First-principles data

TiSe₃ (space group P2₁/m, #11), +2.4% shear, axes [010] and [100]
functional: r2SCAN+D3(BJ)
remark: without LO-TO splitting
highest Γ-point phonon frequency: 338 1/cm